Simulation summary

HfNb2MoC4 [C2/m], (010) surface, 4.7 Å film
functional: BEEF-vdW
remark: doubtful: it includes the strain energy of another functional's geometry
surface energy γ: 3.10 J/m^2

Ag2Al [#12], (100) face, 14.8 Å film
functional: PBEsol
surface energy γ: 1.16 J/m^2

Sr3Cu2O5 [#71], (010) face, 7.8 Å film
functional: PBEsol
surface energy γ: 1.01 J/m^2

ordered In0.4Ga0.6As0.6Sb0.4 [#44], (100) face, 4.2 Å film
functional: LDA
remark: doubtful: it includes the strain energy of another functional's geometry
surface energy γ: 0.52 J/m^2

Cs3AgF4 [#71], (100) face, 6.0 Å film
functional: HSE06
surface energy γ: 0.31 J/m^2

Ti2ZnAl3 [P63/mmc], (10-10) surface, 13.3 Å film
functional: r2SCAN+rVV10
surface energy γ: 1.95 J/m^2

SrAgTeF [#129], (100) face, 10.7 Å film
functional: HSE06
surface energy γ: 0.52 J/m^2

Pd5Au4Ag2 [P-1], (100) surface, 4.8 Å film
functional: HSEsol
remark: doubtful: it includes the strain energy of another functional's geometry
surface energy γ: 1.68 J/m^2

Sc5Sb4S [#139], (100) face, 4.0 Å film
functional: HSE06
remark: doubtful: it includes the strain energy of another functional's geometry
surface energy γ: 0.87 J/m^2

CeRh2B2C [#139], (100) face, 5.7 Å film
functional: PET-OMat-S (machine-learned potential)
surface energy γ: 1.81 J/m^2

AuCu3-type UAl3, (111) face, 12.2 Å film
functional: LDA (VWN)
remark: not the ground state; doubtful: it includes the strain energy of another functional's geometry
surface energy γ: 1.75 J/m^2

LaCrS3 [#62], (010) face, 7.5 Å film
functional: r2SCAN
surface energy γ: 0.89 J/m^2

LiLuS2 [I41/amd], (001) surface, 8.1 Å film
functional: MACE-MPA-0 (machine-learned potential)
surface energy γ: 0.53 J/m^2

MnCo4Ni4 [#139], (100) face, 7.4 Å film
functional: MEAM (force field)
surface energy γ: 1.94 J/m^2

CaLa [P4/nmm], (110) surface, 7.9 Å film
functional: PBEsol
surface energy γ: 0.67 J/m^2

Pt3Au [Pmmm], (110) surface, 11.4 Å film
functional: SevenNet-0 (machine-learned potential)
surface energy γ: 1.25 J/m^2

CoNi4 [I4/m], (110) surface, 7.8 Å film
functional: PBEsol
surface energy γ: 2.90 J/m^2

GaNbO4 [#109], (110) face, 9.3 Å film
functional: SevenNet-l3i5 (machine-learned potential)
surface energy γ: 0.72 J/m^2

InMnF3 [#12], (100) face, 10.8 Å film
functional: r2SCAN
remark: not the ground state
surface energy γ: 0.24 J/m^2

Ni3GeSi [#187], (11-20) face, 11.4 Å film
functional: vdW-DF
remark: doubtful: it includes the strain energy of another functional's geometry
surface energy γ: 1.39 J/m^2

Pt5Ge [#12], (110) face, 4.5 Å film
functional: BEEF-vdW
remark: doubtful: it includes the strain energy of another functional's geometry
surface energy γ: 1.35 J/m^2

CuZrF6 [C2/m], (001) surface, 4.1 Å film
functional: PBEsol
surface energy γ: 0.19 J/m^2

MnSb2 [#205], (001) face, 9.7 Å film
functional: HSE06
remark: doubtful: it includes the strain energy of another functional's geometry
surface energy γ: 0.75 J/m^2

Mg2ZnS2Se [#36], (110) face, 18.0 Å film
functional: PBEsol
surface energy γ: 0.47 J/m^2

NbVMo3 [#63], (010) face, 15.6 Å film
functional: r2SCAN
surface energy γ: 3.17 J/m^2

SrZnO2 [#152], (10-10) face, 11.4 Å film
functional: HISS
remark: doubtful: it includes the strain energy of another functional's geometry
surface energy γ: 1.03 J/m^2

SrAu2ZnSn [#119], (100) face, 11.0 Å film
functional: r2SCAN+SOC
remark: doubtful: it includes the strain energy of another functional's geometry
surface energy γ: 0.83 J/m^2

Fe2PtAu [#123], (110) face, 7.6 Å film
functional: rMS-RPBEl
remark: doubtful: it includes the strain energy of another functional's geometry
surface energy γ: 1.79 J/m^2

ScAgGe [#189], (10-10) face, 13.8 Å film
functional: PET-MAD-S 1.6 (machine-learned potential)
surface energy γ: 1.46 J/m^2

Ru5Ni3 [#187], (11-20) face, 5.3 Å film
functional: r2SCAN+rVV10
remark: doubtful: it includes the strain energy of another functional's geometry
surface energy γ: 3.44 J/m^2

MnFe2Ni [R-3m], (11-20) surface, 4.9 Å film
functional: r2SCAN
remark: doubtful
surface energy γ: 2.10 J/m^2

CaNi2O5 [#59], (100) face, 5.4 Å film
functional: PBEsol
surface energy γ: 0.59 J/m^2